According to PBEsol + Boltzmann transport with a constant relaxation time, ZrOsSi (Pnma) (r2SCAN structure, axes b < a < c) (remark: the same calculation in r2SCAN missed its lab check on Hall coefficients for a constant mean free path; it has a gap, or nearly one, in some functional, so may be no metal; a component's sign depends on the scattering that is assumed) has a weak-field ordinary Hall coefficient at 295 K with the magnetic field along the a axis of 43.0 ×10⁻¹⁰ m³/C, an ordinary low-field Hall coefficient R_H for B ∥ b at 295 K (negative for electrons) of 39.6 ×10⁻¹⁰ m³/C, a low-field ordinary Hall coefficient R_H at 295 K for B ∥ c of 23.2 ×10⁻¹⁰ m³/C and an ordinary R_H at 295 K (low-field limit, directional average, negative if electron-like) of 35.2 ×10⁻¹⁰ m³/C. At the ωB97X-D3(BJ) level, gaseous IrOF⁻ (doublet, anion of: fluorooxoiridium) shows a R_Ir–O of 1.704 Å, a R_Ir–F of 1.915 Å and a F–Ir–O valence angle of 180 degrees. At the HSE06 + transition-state theory with r2SCAN prefactors level, interstitial H in amorphous Ga-Zn oxide (Ga:Zn = 2:1) (168-atom sample no. 1) (remark: a learned potential made the glass; the activation energy is too high, to judge by measurements) shows an Arrhenius E_a of defect diffusivity D, charge +1, 100–400 °C of 1.15 eV and a log10 of the Arrhenius prefactor of the diffusivity in cm²/s for charge +1 between 100 and 400 °C of -1.1. At the harmonic transition-state theory on RPBE//rev-vdW-DF2 level, H atom transfer from adsorbed SiH₃N(CH₃)₂ to the Si-terminated (112) surface of tetragonal WSi₂, leaving SiH₂N(CH₃)₂* (remark: the saddle has no imaginary mode on a rigid slab) shows a lg(k_fwd/s⁻¹) at 200 °C of 8.5, a lg(k_fwd/s⁻¹) at 300 °C of 9.1, a lg(k_fwd/s⁻¹) at 400 °C of 9.5, a log10 of the reverse rate coefficient in s⁻¹ per surface site at 300 °C, for unit coverages of the reacting species of -0.4 and a log10 of the reactive sticking coefficient at 300 °C of -7.6. At the r2SCAN + defect scattering theory level, off-center B on Ti's site in TiSi2 (Fddd) (with a the shortest axis and c the longest) (remark: not checked against measurements; another form has nearly the same energy) shows an average residual resistivity per at.% over crystal directions, dilute limit of 25.4 μΩ cm per at.%, an a-axis residual resistivity per atomic percent in the dilute limit of 23.4 μΩ cm per at.%, a residual resistivity increase per at.% of defects along [010], dilute limit of 22.6 μΩ cm per at.% and a c-axis residual resistivity per atomic percent in the dilute limit of 30.1 μΩ cm per at.%. According to PBE0-D3(BJ)//ωB97X-D3(BJ), F⁺ fragment ion production via e⁻ + COF₂ → FCO + F⁺ + 2e⁻ in the gas phase (remark: not checked against measurements) has a thermodynamic threshold (T = 0 K) of 22.59 eV. According to harmonic transition-state theory on r2SCAN+rVV10//rev-vdW-DF2, the reaction of adsorbed MoO(OH)Cl₂ with adsorbed H to give adsorbed MoOCl₂ and H₂O on the Si-terminated hexagonal MoSi₂(10-11) surface (remark: the same calculation in rev-vdW-DF2 missed its lab check on barriers) has a log10 of the forward rate coefficient in s⁻¹ per surface site at 200 °C, for unit coverages of the reactants of -5.7, a log10 of the forward rate coefficient in s⁻¹ per surface site at 300 °C, for unit coverages of the reactants of -2.4, a log10 of the forward rate coefficient in s⁻¹ per surface site at 400 °C, for unit coverages of the reactants of -0.1 and a log10 of the reverse rate coefficient in s⁻¹ per surface site at 300 °C, for unit coverages of the reacting species of 2.1. At the PBE0-D3(BJ)//ωB97X-D3(BJ) level, the gas-phase dissociative ionization e⁻ + GeH2Et → GeHEt⁺ + H + 2 e⁻ (remark: not checked against measurements) shows a thermodynamic threshold (T = 0 K) of 10.45 eV. According to harmonic transition-state theory on optB88-vdW//rev-vdW-DF2, loss of H from the side group of cyclo[C(C(CH)(CH₂))CH(O)CHC(C)CHCH]* to the surface, giving cyclo[C(C(C)(CH₂))CH(O)CHC(C)CHCH]* + H*, on Ru(0001) (remark: the same calculation in rev-vdW-DF2 missed its lab check on barriers) has a lg(k_fwd/s⁻¹) at 200 °C of 8.5, a lg(k_fwd/s⁻¹) at 300 °C of 9.3, a lg(k_fwd/s⁻¹) at 400 °C of 9.8 and a log10 of the reverse rate coefficient in s⁻¹ per surface site at 300 °C, for unit coverages of the reacting species of 7.0. At the r2SCAN+rVV10 level, the reaction [C6H6N]* + Hf(OtBu)4 → OtBu* + [C6H6N]Hf(OtBu)3 (Hf(OtBu)4 = tetrakis(tert-butoxo)hafnium) at a full inhibitor layer of aniline (bound by aniline + OH* → C6H6N* + H2O; 4.2 per nm²), less one molecule per cell, on amorphous HfO2 with 6.7 OH per nm² (1.19 nm² cell) (remark: not checked against measurements; one patch of a glass that a learned potential made) shows an adsorbed-product state energy with respect to the isolated reactants of 0.58 eV and a reaction energy between isolated reactants and isolated products of 0.18 eV. At the RPBE//rev-vdW-DF2 level, the reaction SiH2I2* → SiHI2* + H* on Si-terminated NiSi2(111) shows an apparent activation energy relative to the gas-phase reactant of 1.01 eV. According to r2SCAN+rVV10, GaCl3 adsorbed on a-Al₂O₃ with an OH site density of 7.2 sites/nm² (simulation cell cross-section 1.11 nm²) (remark: includes a surface proton's move; one patch of a glass that a learned potential made; the slab has a lower form) has a shortest distance from the molecule's Ga to the surface's O of 1.90 Å, a shortest distance from the molecule's Cl to the surface's H of 2.38 Å, a maximum relative elongation of the molecule's Ga–Cl bonds on adsorption of 4 % and a Bader net charge of the adsorbate of -0.12 e. According to r²SCAN, an In atom (bonded to 6 O; 2.65 Å from the defect) at interstitial H (charge +1; as a hydroxyl; nearest metals Zn at 2.6 Å, In at 2.6 Å, In at 2.7 Å, Ga at 3.3 Å and Ga at 3.6 Å) in underdense amorphous InGaZnO₄ of density 4.75 g/cm³ (remark: not checked against measurements; a learned potential made the glass; includes a lasting rearrangement of the glass; without the cell's charged background, about 0.2 eV higher per unit of positive charge; with the core hole its sign may differ) has an In 1s XPS binding energy shift (initial-state approximation) referenced to the mean of all In sites in the defect-free film of 0.04 eV and an In 1s binding energy shift without final-state effects, relative to the same atom in the absence of the defect of 0.17 eV. At the detailed balance with unit sticking on rev-vdW-DF2 level, Al(N(CH3)2)3 adsorbed on Al/Ir-terminated IrAl(110) (remark: this method missed its lab check on binding energies) shows a lg(k_des/s⁻¹) at T = 200 °C of -11.6, a lg(k_des/s⁻¹) at T = 300 °C of -6.3 and a lg(k_des/s⁻¹) at T = 400 °C of -2.5. According to transition-state theory on r2SCAN+rVV10, RuO4 adsorbed on a full inhibitor layer of octylphosphonic acid (bound by OctPO3H2 + OH* → PC8H18O3* + H2O; 0.7 per nm²) on methylated amorphous SiO2 (a model of SiOCH), with 2.8 Si-CH3 and 1.4 OH per nm² (1.45 nm² cell, gas at 10 Pa) (remark: not checked against measurements; one patch of a glass that a learned potential made; the slab may have a lower form; with estimated vibrations) has a log10(θ) at adsorption-desorption equilibrium for the intact molecule, 250 °C, reactions ignored of -7.3. At the LAK with a full core hole on r2SCAN geometries level, the mean spectrum of 8 random O atoms in amorphous In-Ga-Zn oxide (In:Ga:Zn = 2:2:1) (defect-free, quenched sample 2, 1 eV broadening, energy scale calibrated to ZnO's measured peak) (remark: not checked against measurements; a learned potential made the glass) shows an O K-edge XANES peak height (absolute cross section, peak 1 of 2) of 0.88 Mb and a maximum cross-section σ_max of O K-edge absorption peak 2 of 2 of 0.82 Mb.